First-principles data

## Ti(NH3)Br4(ads) → Ti(NH3)Br3(ads) + Br(ads) on TiN(100) with mixed N/Ti termination
harmonic transition-state theory on RPBE//rev-vdW-DF2 results
remark: a lower minimum than the products' lies just after the saddle
log10 of the reverse rate coefficient in s⁻¹ per surface site at 300 °C, for unit coverages of the reacting species: 10.2

## the reaction Al(CH3)2(Cp)* → Al(CH3)2* + (Cp)* on Al-terminated Al3Ti(110)
harmonic transition-state theory on RPBE//rev-vdW-DF2 results
remark: a reactant or product has no intact minimum
log10 of the reverse rate coefficient in s⁻¹ per surface site at 300 °C, for unit coverages of the reacting species: 3.5

## Ni/Si-terminated NiSi(111): SiClOC(CH3)(CHC(CH3)(O))* -> SiOC(CH3)(CHC(CH3)(O))* + Cl*
harmonic transition-state theory on RPBE//rev-vdW-DF2 results
remark: the surface itself rearranges
log10 of the reverse rate coefficient in s⁻¹ per surface site at 300 °C, for unit coverages of the reacting species: -0.9

## *MoOF3 → *MoOF2 + *F on Mo(110) predosed with oxygen to 10.7 atoms nm⁻², 1.12 nm² cell
harmonic transition-state theory on RPBE//rev-vdW-DF2 results
remark: the layer rearranges into a higher form than its reference, and a lower one may exist; an adsorbed state may be short-lived; the layer has a lower arrangement that the search missed
log10 of the reverse rate coefficient in s⁻¹ per surface site at 300 °C, for unit coverages of the reacting species: 1.9

## SiCl2F(ads) → SiCl2(ads) + F(ads) on Si-terminated TaSi2(10-12)
harmonic transition-state theory on rev-vdW-DF2 results
remark: this method missed its lab check on barriers; the saddle has no imaginary mode on a rigid slab; a lower minimum than the products' lies just after the saddle
log10 of the reverse rate coefficient in s⁻¹ per surface site at 300 °C, for unit coverages of the reacting species: 12.3

## decomposition of adsorbed Mo((CH3)3CNH2)(NH) to adsorbed Mo(NH) and (CH3)3CNH2 on the (001) surface of β-Mo2N terminated by molybdenum and nitrogen
harmonic transition-state theory on RPBE//rev-vdW-DF2 results
remark: the program warned about an electronic state; no saddle, and the path may rise further
log10 of the reverse rate coefficient in s⁻¹ per surface site at 300 °C, for unit coverages of the reacting species: 9.0

## *Si2H6 → *SiH3SiH2 + *H on Ru(0001) predosed with oxygen to 5.9 atoms nm⁻², 1.02 nm² cell
harmonic transition-state theory on r²SCAN+rVV10//rev-vdW-DF2 results
remark: the same calculation in rev-vdW-DF2 missed its lab check on clean surfaces' barriers; an adsorbate has partly split
log10 of the reverse rate coefficient in s⁻¹ per surface site at 300 °C, for unit coverages of the reacting species: 12.7

## cleavage of CH4* into CH3* and H* on Rh(111) with 6.0 CH3 per nm² preadsorbed, 1.01 nm² cell
harmonic transition-state theory on RPBE//rev-vdW-DF2 results
remark: the search may have missed a lower arrangement of the layer
log10 of the reverse rate coefficient in s⁻¹ per surface site at 300 °C, for unit coverages of the reacting species: 10.8
log10 of the reactive sticking probability at 300 °C, assuming no blocking by the layer: -10.8

## decomposition of surface-bound Ta(C2H4)Cl4 to surface-bound TaCl4 and C2H4 on aluminum-terminated Al3Ta(110)
harmonic transition-state theory on RPBE//rev-vdW-DF2 results
remark: the program warned about an electronic state
log10 of the reverse rate coefficient in s⁻¹ per surface site at 300 °C, for unit coverages of the reacting species: 2.4

## the reaction CuCl* → Cu* + Cl* on Al-terminated θ-CuAl2(001) precovered with 6.8 CH3 per nm², 1.46 nm² cell
harmonic transition-state theory on rev-vdW-DF2 results
remark: this method missed its lab check on clean surfaces' barriers; the surface itself rearranges; the layer rearranges into a higher form than its reference, and a lower one may exist; an adsorbed atom has sunk below the surface; the saddle has no imaginary mode on a rigid slab
log10 of the reverse rate coefficient in s⁻¹ per surface site at 300 °C, for unit coverages of the reacting species: 4.6

## the reaction N2* → 2 N* on Si-terminated hexagonal MoSi2(10-11)
harmonic transition-state theory on RPBE//rev-vdW-DF2 results
log10 of the reverse rate coefficient in s⁻¹ per surface site at 300 °C, for unit coverages of the reacting species: -1.2
log10 of the fraction of gas-phase collisions with the surface that lead to reaction at 300 °C: -16.7

## reaction AlH(hfac)* → Al(hfac)* + H* on Ir(111), hfac: hexafluoroacetylacetonate
harmonic transition-state theory on rev-vdW-DF2 results
remark: this method missed its lab check on barriers; the barrier may be far too high, as the path may not begin at the reactant's lowest pose
log10 of the reverse rate coefficient in s⁻¹ per surface site at 300 °C, for unit coverages of the reacting species: 9.2

## Rh(CH2CHCH2)3(ads) → Rh(CH2CHCH2)2(CH2CHCH)(ads) + H(ads) on RhAl(110) with mixed Al/Rh termination
harmonic transition-state theory on RPBE//rev-vdW-DF2 results
remark: the barrier may be too low, as DFT didn't follow the whole path
log10 of the reverse rate coefficient in s⁻¹ per surface site at 300 °C, for unit coverages of the reacting species: 3.5
log10 of the fraction of gas-phase collisions with the surface that lead to reaction at 300 °C: -13.7

## N,N'-dimethylacetamidinate (Me-amd) dissociation Al(Me-amd)Cl2* → AlCl2* + Me-amd* on Al/Sc-terminated Al3Sc(111), Me-amd: N,N'-dimethylacetamidinate
harmonic transition-state theory on r²SCAN+rVV10//rev-vdW-DF2 results
remark: the same calculation in rev-vdW-DF2 missed its lab check on barriers
log10 of the reverse rate coefficient in s⁻¹ per surface site at 300 °C, for unit coverages of the reacting species: 7.8
log10 of the fraction of gas-phase collisions with the surface that lead to reaction at 300 °C: 0.0

## the reaction TiF4* + SiH3* → TiF3* + SiH3F* on Si-terminated C49-TiSi2(021) (axes a < c < b)
harmonic transition-state theory on rev-vdW-DF2 results
remark: this method missed its lab check on barriers; the surface itself rearranges; only an estimate, as no saddle converged; further bonds break past the saddle
log10 of the reverse rate coefficient in s⁻¹ per surface site at 300 °C, for unit coverages of the reacting species: 6.9

## the reaction Al(N(CH3)2)2* + NiCl2* → Al(N(CH3)2)2Cl* + NiCl* on Al/Ni-terminated NiAl(110)
harmonic transition-state theory on RPBE//rev-vdW-DF2 results
log10 of the reverse rate coefficient in s⁻¹ per surface site at 300 °C, for unit coverages of the reacting species: 9.7

## elementary step NH3* + F* ⟶ NH2* + HF* on Al-terminated γ-phase TiAl(110)
harmonic transition-state theory on optB88-vdW//rev-vdW-DF2 results
remark: the same calculation in rev-vdW-DF2 missed its lab check on barriers
log10 of the reverse rate coefficient in s⁻¹ per surface site at 300 °C, for unit coverages of the reacting species: 8.0

## AlHF(ads) → AlH(ads) + F(ads) on IrAl(110) with mixed Al/Ir termination
harmonic transition-state theory on rev-vdW-DF2 results
remark: this method missed its lab check on barriers
log10 of the reverse rate coefficient in s⁻¹ per surface site at 300 °C, for unit coverages of the reacting species: 11.7

## bond cleavage in Ta(NH3)F5* yielding Ta(NH2)F5* + H* on ε-TaN(10-11) terminated by N atoms
harmonic transition-state theory on rev-vdW-DF2 results
remark: this method missed its lab check on barriers; a bond is so stretched that an adsorbate may be little more than its pieces; the barrier may be far too high, as the path may not begin at the reactant's lowest pose
log10 of the reverse rate coefficient in s⁻¹ per surface site at 300 °C, for unit coverages of the reacting species: -4.6

## opening of the adsorbed cyclo[CCCHCHCH] ring into CCHCHCHC* on Si-terminated NiSi2(111)
harmonic transition-state theory on optB88-vdW//rev-vdW-DF2 results
remark: the same calculation in rev-vdW-DF2 missed its lab check on barriers; the surface itself rearranges
log10(k_−1/s⁻¹), reverse step, T = 300 °C: 0.8

## surface reaction COH(ads) → OH(ads) + C(ads) on Si-terminated PtSi(011) (lattice constants b < a < c)
harmonic transition-state theory on RPBE//rev-vdW-DF2 results
log10 of the reverse rate coefficient in s⁻¹ per surface site at 300 °C, for unit coverages of the reacting species: -7.4

## *SiI3N(C(CH3)(NCH3))(CH3) → *Me-amd + *SiI3 on CoSi2(111) (Si-term.), Me-amd: N,N'-dimethylacetamidinate
harmonic transition-state theory on optB88-vdW//rev-vdW-DF2 results
remark: the same calculation in rev-vdW-DF2 missed its lab check on barriers; only an estimate, as no saddle converged
log10 of the reverse rate coefficient in s⁻¹ per surface site at 300 °C, for unit coverages of the reacting species: -5.3
log10 of the fraction of gas-phase collisions with the surface that lead to reaction at 300 °C: -5.5

## reaction Co(acac)2* → Co(CH3C(O)CHC(CH2)O)(acac)* + H* on Al/Co-terminated CoAl(110), acac: acetylacetonate
harmonic transition-state theory on r²SCAN+rVV10//rev-vdW-DF2 results
remark: the same calculation in rev-vdW-DF2 missed its lab check on barriers; the program warned about an electronic state; may be bound too weakly, as this method favours another spin; the slab's lower magnetic state isn't used
log10 of the reverse rate coefficient in s⁻¹ per surface site at 300 °C, for unit coverages of the reacting species: 4.7

## WF6* + BH2* → WF5* + BH2F* on W(110)
harmonic transition-state theory on RPBE//rev-vdW-DF2 results
remark: the path may rise further; only an estimate, as no saddle converged; further bonds break past the saddle
log10 of the reverse rate coefficient in s⁻¹ per surface site at 300 °C, for unit coverages of the reacting species: -3.3

## BHI2(ads) → BI2(ads) + H(ads) on the Cu(111) surface
harmonic transition-state theory on RPBE//rev-vdW-DF2 results
remark: only an estimate, as no saddle converged
log10 of the reverse rate coefficient in s⁻¹ per surface site at 300 °C, for unit coverages of the reacting species: 8.2
log10 of the fraction of gas-phase collisions with the surface that lead to reaction at 300 °C: -7.9

## scission of chemisorbed Nb(CH3) into adsorbed Nb and adsorbed CH3 on Si-terminated NbSi2(10-12)
harmonic transition-state theory on RPBE//rev-vdW-DF2 results
remark: the surface itself rearranges; the saddle has no imaginary mode on a rigid slab; an earlier saddle may be higher; the saddle is mainly another motion than the bond's breaking
log10 of the reverse rate coefficient in s⁻¹ per surface site at 300 °C, for unit coverages of the reacting species: 8.9